DFT results

amorphous ternary oxide containing indium and gallium in a mole ratio of 1 to 1, O atom (bonded to 2 In and 2 Ga at 1.82 to 2.20 Å), undefected host, quenched structure no. 8; LAK on r2SCAN geometries (remark: such values missed their lab check; a learned potential made the glass); ¹⁷O QCC (C_Q) -2.01 MHz
amorphous In-Ga oxide (In:Ga = 1:2), O atom (bonded to 2 Ga; 3.90 Å from the defect) at an O vacancy (charge +2; the missing O was bonded to 1 In and 2 Ga; nearest metals Ga at 2.0 Å, Ga at 2.1 Å, In at 2.2 Å, Ga at 3.3 Å and Ga at 3.5 Å); HSE06 on r2SCAN geometries (remark: such values missed their lab check; a learned potential made the glass); ¹⁷O QCC (C_Q) 4.71 MHz
In-Ga-Zn oxide (amorphous, 1:4:1 metal atomic ratio), O atom (bonded to 2 In, 1 Ga and 1 Zn; 3.09 Å from the defect) at an O vacancy holding two H (charge 0; as two H on metals; the missing O was bonded to 1 In, 1 Ga and 1 Zn; nearest metals Zn at 2.1 Å, Ga at 2.2 Å, In at 2.6 Å, Ga at 2.8 Å and Zn at 3.1 Å); LAK on r2SCAN geometries (remark: such values missed their lab check; a learned potential made the glass); ¹⁷O QCC (C_Q) 3.29 MHz
amorphous ternary oxide containing gallium and zinc in a mole ratio of 5 to 1, O atom (bonded to 3 Ga; 3.94 Å from the defect) at an O vacancy holding one H (charge -1; as H on metal; the missing O was bonded to 3 Ga; nearest metals Ga at 1.6 Å, Ga at 1.7 Å, Ga at 2.2 Å, Ga at 3.2 Å and Ga at 3.3 Å); LAK on r2SCAN geometries (remark: such values missed their lab check; a learned potential made the glass; metals trap two of the electrons); ¹⁷O QCC (C_Q) 5.70 MHz
amorphous ternary oxide containing indium and gallium in a mole ratio of 2 to 1, O atom (bonded to 3 In at 2.09 to 2.22 Å), undefected host, quenched structure no. 8; r2SCAN with semicore states (remark: such values missed their lab check; a learned potential made the glass); ¹⁷O QCC (C_Q) 5.94 MHz
amorphous ternary oxide containing indium and zinc in a mole ratio of 1 to 2, O atom (bonded to 1 In and 3 Zn; 3.52 Å from the defect) at interstitial H (charge +1; as a hydroxyl; nearest metals Zn at 2.4 Å, Zn at 2.4 Å, Zn at 2.5 Å, Zn at 2.6 Å and In at 2.6 Å); LAK on r2SCAN geometries (remark: such values missed their lab check; a learned potential made the glass; the sign means little, as η is near 1); ¹⁷O QCC (C_Q) -1.72 MHz
amorphous In-Ga-Zn oxide (In:Ga:Zn = 5:1:6), O atom (bonded to 2 In and 1 Zn; 3.93 Å from the defect) at an O vacancy holding two H (charge 0; as two H on metals; the missing O was bonded to 4 Zn; nearest metals Zn at 1.9 Å, Zn at 1.9 Å, Zn at 1.9 Å, Zn at 2.2 Å and Ga at 3.5 Å); HSE06 on r2SCAN geometries (remark: such values missed their lab check; a learned potential made the glass); ¹⁷O QCC (C_Q) 4.24 MHz
amorphous ternary oxide containing gallium and zinc in a mole ratio of 1 to 5, O atom (bonded to 1 Ga and 2 Zn; 1.84 Å from the defect) at interstitial H (charge -1; as a hydroxyl; nearest metals Zn at 2.4 Å, Zn at 2.5 Å, Zn at 2.5 Å, Zn at 2.6 Å and Ga at 2.8 Å); r²SCAN (remark: such values missed their lab check; a learned potential made the glass; metals trap two of the electrons, and in HSE06 such forms are almost never as stable as charge +1; includes a lasting rearrangement of the glass); ¹⁷O QCC (C_Q) 4.92 MHz; EFG tensor asymmetry 0.38